First-principles data

* ZB AlN containing 33.3% magnesium and 16.7% vanadium (cation basis), σ = 0, single SQS configuration, Al24Mg16V8N48: DFT (LDA) (remark: not checked against measurements) energy relative to the wurtzite phase 43.9 meV per formula unit
* zinc and niobium co-doped GaN, hexagonal BN-like polymorph with planarity enforced, 16.7% and 8.33% of cation sites respectively, σ = 0, single SQS configuration, Ga36Zn8Nb4N48: HSE06 on r2SCAN+rVV10 geometries (remark: not checked against measurements) energy relative to the wurtzite phase 370.8 meV per formula unit
* rock salt AlN with Sc on 50% of the cation sites, stress-free, one quasi-random Al24Sc24N48 cell: r2SCAN+rVV10 (remark: this method missed its lab check) energy relative to the wurtzite phase -127.8 meV per formula unit
* sphalerite-structure GaN:Sc (16.7 at.% of cations), σ = 0, single SQS configuration, Ga40Sc8N48: r2SCAN+rVV10 (remark: not checked against measurements) energy relative to the wurtzite phase 17.6 meV per formula unit
* Ca/O co-substituted B1-Al0.67Sc0.33N (Ca on 8.33% of cation sites, O on 8.33% of anion sites), σ = 0, single SQS configuration, Al28Sc16Ca4N44O4: DFT (LDA) (remark: the same calculation in r2SCAN+rVV10 missed its lab check) energy relative to the wurtzite phase 39.0 meV per formula unit
* zinc blende Al0.75Sc0.25N with Zn on 18.8% of the cation sites and compensating vacancies on 6.25% of the N sites, stress-free, one quasi-random Al27Sc12Zn9N45 cell: HSE06 on r2SCAN+rVV10 geometries (remark: not checked against measurements) energy relative to the wurtzite phase 106.9 meV per formula unit
* layered hexagonal AlN (constrained planar) with 41.7% of the cations replaced by Sc in complete columns along the c axis, fully relaxed Al28Sc20N48 supercell: r2SCAN+rVV10 (remark: not checked against measurements) energy relative to the wurtzite phase 73.7 meV per formula unit
* rock salt AlN with B on 16.7% of the cation sites, stress-free, one quasi-random Al40B8N48 cell: DFT (r2SCAN) (remark: the same calculation in r2SCAN+rVV10 missed its lab check) energy relative to the wurtzite phase 453.6 meV per formula unit